With anisotropic Eliashberg theory in PBEsol, we obtain for cubic ZrCu₂Zn (Fm3̄m, no. 225) a superconducting transition temperature from anisotropic Eliashberg theory of 0.0 K.
With DFT-PBEsol, we obtain for orthorhombic La₃SbSe₂ (Immm, no. 71) a density ρ of 6.56 g/cm3, an energy relative to competing phases of 10 meV atom⁻¹ and a DOS at E_F of 0.51 per eV per atom.
Calculations on Y5Ge6 (Cmmm) with DFT-r2SCAN yield a spectral width of the hyperbolic region of 0.00 eV, a C* value in CIELAB colour space of 3, a color coordinate L* of 73, a color coordinate a* of 2, a b* color value (+ yellow, − blue) of -2 and a lowest plasma energy ħω_p over all polarisations of 1.93 eV.
With DFT-r2SCAN, we obtain for a (061)-oriented surface of orthorhombic lutetium disilicide (LuSi₂) (Cmcm, no. 63) an electron work function of 4.10 eV.
Calculations on monoclinic Ca₅MnO₆ (C2/m, no. 12) (temperature: 300) with DFT-r2SCAN yield a relative weight of four-phonon processes in the scattering of heat-conducting phonons at 300 K (r2SCAN Boltzmann transport) of 19.8 % and a κ-weighted median phonon MFP (r2SCAN, BTE, 300 K) of 31.7 nm.
Calculations on orthorhombic As₂TeSe₅ (Cmcm, no. 63) with r²SCAN+D4 yield a formation enthalpy of 0.05 eV atom⁻¹.
As measured, Lu2Hf2O7 (disordered fluorite, Fm-3m) has a density of 9.4 g/cm³ (approximate value). With r²SCAN0, we obtain for monoclinic lutetium hafnate (Lu₂Hf₂O₇) (C2/m, no. 12) a theoretical smallest direct gap of 7.01 eV, a density ρ of 7.96 g/cm3 and an energy relative to competing phases of 141 meV atom⁻¹.
With HSE06 with spin-orbit coupling, on the junction's k-mesh, we obtain for rocksaline MgMoN₂ a theoretical energy gap E_g of the crystal forming the junction (spin-orbit interaction included) of 1.23 eV.
Calculations on Ni2Se3 (P-31c) with DFT-r2SCAN yield a shear modulus of elasticity of 35 GPa and a Young's modulus of 90 GPa.
Calculations on a (112̄0)-oriented surface of rhombohedral Sr₆CdHf(BO₃)₆ (R3̄, no. 148) with DFT-r2SCAN yield an IP of 4.01 eV.
Calculations on a (101̄1)-oriented surface of trigonal GaThSbO₆ (P312, no. 149) with DFT-r2SCAN (remark: may be polar) yield a specific surface energy of 1.29 J m⁻².
Calculations on orthorhombic YPd₂Ge (Pnma, no. 62) with DFT-r2SCAN yield an average volume per atom of 18.2 Å³ per atom.
Calculations on HfGeTe4 (Cmc21) with vdW-DF3-opt2 yield a magnetic moment of 0.00 μB/atom.
Calculations on orthorhombic YCoSi₂ (Cmcm, no. 63) with DFT-r2SCAN yield a 300 K resistivity of 8-nm-wide square nanowires from r2SCAN, corrected for spin-orbit interaction where applicable of 23.1 micro-ohm cm, an electron Drude lifetime τ_D at T = 300 K from r2SCAN, with spin–orbit correction if any of 9.1 fs, a phonon contribution to the resistivity at 77 K from Ziman's formula with the r2SCAN functional and any spin-orbit coupling (SOC) correction of 3.41 micro-ohm cm, a r²SCAN intraband plasma frequency with spin-orbit coupling correction, if any of 4.70 eV, a r2SCAN phonon-limited temperature coefficient of resistivity α at 300 K with any correction for spin-orbit coupling of 0.377 % per K and a resistivity along the most resistive direction divided by that along the least resistive (r²SCAN, any spin-orbit correction included) of 4.67.
Calculations on ilmenite-type zinc metagermanate (R3̄, no. 148) (temperature: 300, grain: 20, mass of: Zn, mass: 24.3) with Boltzmann equation in r²SCAN, with Zn's mass set to 24.3 yield an orientation-averaged phonon thermal conductivity at 300 K from the Boltzmann transport equation using r²SCAN and a modified mass for one element of 12.29 W/(m K), a lattice thermal conductivity along the most conductive direction at 300 K (BTE, r2SCAN, atomic mass of one element changed) of 13.97 W/(m K), a smallest principal component of the lattice thermal conductivity tensor at 300 K from the Boltzmann transport equation with r²SCAN and a modified mass for one element of 8.95 W/(m K), a lattice thermal conductivity anisotropy κ_max/κ_min at 300 K with one element's mass changed (BTE, r2SCAN) of 1.56, an isotopically pure average lattice thermal conductivity at 300 K (r2SCAN, BTE, one element's mass changed) of 12.49 W/(m K) and a mean phonon Γ/ω at 300 K (r2SCAN BTE, atomic mass of one species altered) of 1.70 %.
Calculations on rock-salt ZrSe (Fm-3m) with DFT-r2SCAN yield a density ρ of 6.89 g/cm3, an energy relative to competing phases of 388 meV atom⁻¹, a cohesive energy of 5.27 eV atom⁻¹ and a DOS at E_F of 0.77 per eV per atom.
With DFT-r2SCAN, we obtain for MgTi2N3 (Immm) a density ρ of 4.69 g/cm3, an energy relative to competing phases of 5 meV atom⁻¹, a cohesive energy of 5.94 eV atom⁻¹ and a DOS at E_F of 0.27 per eV per atom.
Calculations on monoclinic ZnGe(PO₄)₂ (C2/m, no. 12) with DFT-HSE06 yield a theoretical energy band gap of 5.12 eV.
With DFT-r2SCAN, we obtain for monoclinic RhGa₂Si₂ (C2/m, no. 12) a density ρ of 6.32 g/cm3, an energy relative to competing phases of 118 meV atom⁻¹, a cohesive energy of 4.33 eV atom⁻¹ and a DOS at E_F of 0.21 per eV per atom.
With DFT-r2SCAN, we obtain for Ce2Si2O7 (P21/c) a K_0 of 86 GPa.
Calculations on monoclinic Mg₂CdZn₂Te₅ (C2, no. 5) with r²SCAN+rVV10 yield a density ρ of 4.92 g/cm3, an energy relative to competing phases of 12 meV atom⁻¹ and a cohesive energy of 2.80 eV atom⁻¹.
With r²SCAN, from the optical spectrum, we obtain for tetragonal MnCu₈ (I4/mmm, no. 139) a plasma frequency ω_p of the free electrons of 5.77 eV.
With DFT-r2SCAN, we obtain for rhombohedral Ta₂Fe₃Ge (R3̄m, no. 166) a magnetic moment of 0.00 μB/atom.
Calculations on trigonal AlSiSe₃ (P3̄1m, no. 162) with DD-r²SCANH with spin-orbit coupling yield a DD-r2SCANH minimum direct gap minus fundamental gap of 0.29 eV.